First-principles data

| Formula | Case | Method | Remark | Formation energy per pair of surface charges from the clean film and H₂O (negative when energetically favoured) [eV] |
|---|---|---|---|---|
| freestanding (011)-oriented HfO₂ thin film 8 cation layers thick, cut from the ferroelectric orthorhombic Pca2_1 phase | polar axis c, at -3% biaxial strain, with 1 × (OH⁻ added on the positive face and H⁺ added on the negative face) per 35 Å² cell | PBEsol on r2SCAN+rVV10 geometries | not checked against measurements; the bare film is only metastable; it may have no barrier to the lower form; only metastable | -4.357 |
| freestanding (101)-oriented Hf₀.₅Zr₀.₅O₂ thin film 12 cation layers thick, cut from the ferroelectric orthorhombic Pca2_1 phase | polar axis c, Hf and Zr in alternate planes, with 1 × (OH⁻ added on the positive face and H⁺ added on the negative face) per 37 Å² cell | r2SCAN+rVV10 | not checked against measurements; the bare film is only metastable | -3.942 |